First-principles data

Crystal & Symmetry & System & Method & Remark & Result \\
\hline
trigonal Mo3S3Se2Te & P3m1, no. 156 & uniaxial strain ∥ [1-100]: +1.6%, transverse dimensions constant & BEEF-vdW & - & strain energy 2.494 meV per atom; σ (uniaxial, tension positive) 2.436 GPa \\
orthorhombic ordered RbLiTe0.5Se0.5 & Imma, no. 74 & uniaxially strained by +2% along [001] & r2SCAN+D4+SOC & - & strain energy 0.877 meV per atom; σ (uniaxial, tension positive) 0.468 GPa \\
monoclinic CuHg2GaTe3S & Cm, no. 8 & +3.6% biaxial strain in (001), no Poisson relaxation & PBEsol & - & strain energy 22.72 meV per atom; mean in-plane stress (negative in compression) 3.315 GPa \\
CdZn2In2O6 & R3m & +3% biaxial strain in the (11-20) plane & HSE06 & doubtful: two programs disagree under PBEsol & strain energy 14.11 meV per atom \\
cubic BN & F-43m, no. 216 & uniaxially strained by +1.2% along [001] & r2SCAN & - & strain energy 2.008 meV per atom; σ (uniaxial, tension positive) 9.146 GPa \\
tetragonal ordered Sn0.75Ge0.25O2 & P-4m2, no. 115 & -2% equibiaxial strain in (110) & rigid-ion Morse (force field) & - & strain energy 8.284 meV per atom; mean in-plane stress (negative in compression) -5.390 GPa \\
rhombohedral SnZrCl6 & R-3, no. 148 & uniaxially strained by -0.8% along [0001] & LDA & - & strain energy 0.154 meV per atom; σ (uniaxial, tension positive) -0.246 GPa \\
solid hydrogen peroxide (HO) & P41212 & +0.8% biaxial strain in the (110) plane & r2SCAN+D3(BJ) & - & strain energy 0.143 meV per atom; mean in-plane stress (negative in compression) 0.382 GPa \\
tetragonal AgCuAl2Te4 & I-4, no. 82 & +2% equibiaxial strain in (100) & PBEsol & - & strain energy 4.206 meV per atom; mean in-plane stress (negative in compression) 1.174 GPa \\
KTaO3 & Pm-3m & +0.5% uniaxial strain along [110] & LDA & - & strain energy 0.303 meV per atom; σ (uniaxial, tension positive) 1.557 GPa \\
trigonal ordered Sn1.5Si1.5Pb & P3m1, no. 156 & +1% biaxial strain in (10-10), no Poisson relaxation & PBEsol & - & strain energy 2.204 meV per atom; mean in-plane stress (negative in compression) 1.131 GPa \\
orthorhombic WP & - & uniaxial strain ∥ [100]: +2%, transverse dimensions constant & MACE-MPA-0 (machine-learned potential) & - & strain energy 6.780 meV per atom; σ (uniaxial, tension positive) 7.331 GPa \\
rhombohedral Bi2Se3 & R-3m & +2.4% uniaxial strain along [11-20], other dimensions held & GFN1-xTB (tight binding) & - & strain energy 3.555 meV per atom; σ (uniaxial, tension positive) 1.791 GPa \\
MgZnO2 & R-3m & +1.6% uniaxial strain along [0001] & r2SCAN & - & strain energy 2.280 meV per atom; σ (uniaxial, tension positive) 4.892 GPa \\
C54 TiGe2 & Fddd & -0.5% biaxial strain in the (001) plane & PET-MAD-S 1.6 (machine-learned potential) & - & strain energy 0.355 meV per atom; mean in-plane stress (negative in compression) -0.696 GPa \\
stannite Cu2CdSiTe4 & - & +1% equibiaxial strain in (001) & r2SCAN & - & strain energy 1.122 meV per atom; mean in-plane stress (negative in compression) 0.633 GPa \\
B8 MgTe & - & +1.5% equibiaxial strain in (0001) & r2SCAN+D3(BJ)-ATM & - & strain energy 3.980 meV per atom; mean in-plane stress (negative in compression) 1.604 GPa \\
rhombohedral perovskite LaAlO3 & - & -4.5% biaxial strain in (0001), no Poisson relaxation & MACE-MPA-0 (machine-learned potential) & - & strain energy 71.86 meV per atom; mean in-plane stress (negative in compression) -24.74 GPa \\
Ba3PtO4 & I4/mmm & +1% biaxial strain in the (001) plane, other dimensions held & PBEsol & - & strain energy 3.619 meV per atom; mean in-plane stress (negative in compression) 3.201 GPa \\
hexagonal RbCdCl3 & P6_3/mmc, no. 194 & +1.5% equibiaxial strain in (10-10) & PBEsol & - & strain energy 1.264 meV per atom; mean in-plane stress (negative in compression) 0.461 GPa \\
Be3Hg2ZnS6 & P3m1 & -3.6% biaxial strain in the (0001) plane, other dimensions held & r2SCAN & - & strain energy 25.66 meV per atom; mean in-plane stress (negative in compression) -6.606 GPa \\
LuSbI6 & C2 & +2% biaxial strain in the (001) plane & rVV10 & - & strain energy 3.165 meV per atom; mean in-plane stress (negative in compression) 0.583 GPa \\
RbNaMgO2 & C2/c & +1.5% biaxial strain in the (001) plane & AM05 & - & strain energy 1.959 meV per atom; mean in-plane stress (negative in compression) 1.266 GPa \\
tetragonal K2SrSnTe4 & I-42m, no. 121 & uniaxially strained by +1.5% along [100] & PBEsol & - & strain energy 0.690 meV per atom; σ (uniaxial, tension positive) 0.415 GPa \\
trigonal GaAl2BP4 & P3m1, no. 156 & +1.5% equibiaxial strain in (0001) & GFN1-xTB (tight binding) & - & strain energy 4.731 meV per atom; mean in-plane stress (negative in compression) 2.539 GPa \\
rhombohedral RbAu3Si & R3m, no. 160 & +1.5% equibiaxial strain in (11-20) & r2SCAN & - & strain energy 3.049 meV per atom; mean in-plane stress (negative in compression) 1.367 GPa \\
InMnGaF6 & P312 & +3% biaxial strain in the (0001) plane, other dimensions held & PET-OMat-S (machine-learned potential) & - & strain energy 10.38 meV per atom; mean in-plane stress (negative in compression) 3.047 GPa \\
tetragonal RuCoNiAl3 & P4mm, no. 99 & -2% equibiaxial strain in (001) & PBEsol & - & strain energy 10.36 meV per atom; mean in-plane stress (negative in compression) -7.033 GPa \\
rhombohedral ordered CdS0.2Se0.6Te0.2 & R3m, no. 160 & uniaxially strained by +2.4% along [11-20] & Stillinger-Weber (force field) & - & strain energy 3.641 meV per atom; σ (uniaxial, tension positive) 1.731 GPa \\
LuSb2O4Cl & P4/mmm & +2.4% biaxial strain in the (100) plane, other dimensions held & r2SCAN+D3(BJ) & - & strain energy 9.874 meV per atom; mean in-plane stress (negative in compression) 4.128 GPa \\
Ti2WIn & P4/mmm & +3% uniaxial strain along [110] & PET-OMat-S (machine-learned potential) & - & strain energy 9.398 meV per atom; σ (uniaxial, tension positive) 5.620 GPa \\
trigonal WMo2Se2Te4 & P3m1, no. 156 & -1% equibiaxial strain in (0001) & r2SCAN+rVV10+SOC & - & strain energy 2.737 meV per atom; mean in-plane stress (negative in compression) -1.810 GPa \\